{"formula": "TiW", "sg": "P21/m", "case": "(001) surface, 5.1 Å film", "xc": "r2SCAN meta-GGA", "average DOS within approximately ±0.2 eV of the Fermi level [states/eV per atom]": 1.665}
{"formula": "Si2GeC", "sg": "P-4m2", "xc": "DFT-LDA", "average DOS within approximately ±0.4 eV of the Fermi level [states/eV per atom]": 0.195}
{"formula": "tetragonal GaAlWO₆", "sg": "P4̄2₁m, #113", "case": "(100)-oriented surface, 9.2 Å thin film", "xc": "SevenNet-0 (machine-learned potential)", "surface energy per unit area [J m-2]": 1.0}
{"formula": "thortveitite-type Cd₂V₂O₇", "xc": "CHGNet 0.3.0 (machine-learned potential)", "bulk modulus B0 [GPa]": 71}
{"formula": "orthorhombic CaSi₂", "sg": "Fddd, #70", "xc": "DFT (PBE)", "remark": "doubtful", "average DOS within approximately ±0.4 eV of the Fermi level [states/eV per atom]": 0.270}
{"formula": "hexagonal close-packed Pt", "case": "Ru on a lattice site (RuPt), 1 out of 36", "xc": "r2SCAN meta-GGA", "remark": "doubtful", "average DOS within approximately ±0.4 eV of the Fermi level [states/eV per atom]": 1.500}
{"formula": "rhombohedral InGa₃AlP₅", "sg": "R3m, #160", "case": "(112̄0)-oriented surface, 7.8 Å thin film", "xc": "DFT-LDA", "calculated min. direct gap [eV]": 1.570}
{"formula": "tetragonal HfZr₂TiO₈", "sg": "I4̄2m, #121", "xc": "MACE-MPA-0 (machine-learned potential)", "Zr₃TiO₈–Hf₃TiO₈ mixing energy (I4̄2m endmembers as reference) [meV atom⁻¹]": -0.019}